Calculations on Ga<sub>3</sub>AlPAs<sub>3</sub> (Pmm2) with DFT-PBEsol (remark: doubtful) yield an ε<sub>∞</sub> (isotropic average) of 11.89 and a n<sub>avg</sub> (long-wavelength limit, mean over directions) of 3.448.

Calculations on RbMgTlF<sub>4</sub> (I4mm) with DFT (LDA) yield an ε<sub>∞</sub> (isotropic average) of 2.775, a n<sub>avg</sub> (long-wavelength limit, mean over directions) of 1.666 and a birefringence (n<sub>e</sub> − n<sub>o</sub>) of -0.060.

With DFT-r2SCAN, we obtain for K4ZnBi2 (R-3m) (remark: doubtful) an ε<sub>∞</sub> (isotropic average) of 5.368 and a n<sub>avg</sub> (long-wavelength limit, mean over directions) of 2.317.

With r2SCAN+D3(BJ), we obtain for ε-bismuth oxide (Pccn) (+3% equibiaxial strain in (100), other strain components zero) an ε<sub>∞</sub> (isotropic average) of 4.889 and a n<sub>avg</sub> (long-wavelength limit, mean over directions) of 2.211. As measured, unstrained Bi2O3 (monoclinic, P21/c) has a refractive index of 2.45 (at 589 nm, only one index listed).

With DFT-PBEsol, we obtain for B6SbP5 (P31m) (remark: doubtful) an ε<sub>∞</sub> (isotropic average) of 9.981 and a n<sub>avg</sub> (long-wavelength limit, mean over directions) of 3.159.

With DFT-PBEsol, we obtain for SiSe<sub>2</sub>O<sub>6</sub> (P2<sub>1</sub>/c) an ε<sub>∞</sub> (isotropic average) of 3.595 and a n<sub>avg</sub> (long-wavelength limit, mean over directions) of 1.896.

With N12, we obtain for Li2BaSrP2 (P-3m1) (remark: doubtful) an ε<sub>∞</sub> (isotropic average) of 8.888 and a n<sub>avg</sub> (long-wavelength limit, mean over directions) of 2.981.

With DFT-PBEsol, we obtain for MgCd<sub>3</sub>Zn<sub>2</sub>Se<sub>6</sub> (P3m1) (remark: doubtful) an ε<sub>∞</sub> (isotropic average) of 7.052, an average lattice thermal conductivity at room temperature of 4.093 W/m·K, a lattice contribution to the thermal conductivity normal to the c axis at room temperature of 4.643 W/m·K, a phonon thermal conductivity along the c-axis at room temperature of 2.993 W/m·K, an isotropic average of the lattice thermal conductivity tensor at room temperature in the absence of isotopic disorder of 4.191 W/m·K and a n<sub>avg</sub> (long-wavelength limit, mean over directions) of 2.656.

Calculations on Li<sub>2</sub>SrSnTeSe<sub>3</sub> (Cm) with r2SCAN+D3(BJ)-ATM yield an ε<sub>∞</sub> (isotropic average) of 5.739 and a n<sub>avg</sub> (long-wavelength limit, mean over directions) of 2.396.

Calculations on Na4Cd2S2TeSe (Cm) with DFT-PBEsol (remark: doubtful) yield an ε<sub>∞</sub> (isotropic average) of 5.976 and a n<sub>avg</sub> (long-wavelength limit, mean over directions) of 2.445.

With DFT-r2SCAN, we obtain for CsK2BiF6 (R3) an ε<sub>∞</sub> (isotropic average) of 2.185, a n<sub>avg</sub> (long-wavelength limit, mean over directions) of 1.478 and a birefringence (n<sub>e</sub> − n<sub>o</sub>) of -0.015.

Calculations on Ag2PtF6 (R-3) with SG4 yield an ε<sub>∞</sub> (isotropic average) of 3.313, a n<sub>avg</sub> (long-wavelength limit, mean over directions) of 1.820 and a birefringence (n<sub>e</sub> − n<sub>o</sub>) of -0.162.